Calculated properties

Crystal  System  Theory  Remark  Core-level Mg 2p3/2 binding energy (from the vacuum level of the adsorbate-free surface, calibrated to one measured line) [eV]
hydroxylated MgO(111), with 13.1 bridging OH per nm²  Mg atom (in HMgO; bonded to O, and to 3 O of the surface) of the adsorbed product of the step O-Mg(C5H5)* + H2O → O-Mg(OH)* + CpH (earlier: MgCp2 binds at O-H and loses Cp as CpH), coverage 1.09 per nm²  HSE06 ΔSCF on r2SCAN+rVV10 geometries  its lab check passed, but had no case like this; its calibration, in a metal, may not carry over; the product may have lower forms  52.47